Compound  Space group  Case  Method  Remark  Result
ordered CdTe$_{0.25}$Se$_{0.75}$  P-43m  Te-site vacancy (VTe)  r2SCAN+rVV10 with HSE06 band edges  -  (0/+2) CTL above the VBM 0.74 eV; (0/+2) CTL below the CBM 0.66 eV
AgCuHgSiS4  I-4  Cu vacancy  r2SCAN with HSE06 band edges  -  (-1/0) CTL above the VBM 0.06 eV; (-1/0) CTL below the CBM 1.40 eV
EuSi2  I41/amd  (001) surface, ending in half a plane of Si over half a plane of Si and Eu  r²SCAN  -  tensile surface stress τ averaged over in-plane directions 2.5 N/m
HfMnSb$_{2}$  P-3m1  dilute Te dopant  r²SCAN  it replaces Sb; with a chemical potential of -0.52 eV for the replaced atom  solution energy relative to the elemental solute -0.92 eV